First-principles data

Crystal; System; Functional; Remark; Calculated mean energy of the minority-spin Ge s level in the gap (above the valence band edge) [eV]; Calculated bottom of the minority-spin Ge s level in the gap (above the valence band edge) [eV]; Calculated top of the minority-spin Ge s level in the gap (above the valence band edge) [eV]; Filling of the minority-spin Ge s level in the gap [%]; Share on Ge of the minority-spin Ge s level in the gap [%]
AlAs (F-43m) with Ge on 6.25% of the Al sites (1.4×10²¹ cm⁻³); periodic array of neutral dopants, at the undoped r2SCAN lattice, no spin-orbit coupling; TASK on r²SCAN geometries; not checked against measurements; 2.39; 2.16; 2.49; 2; 32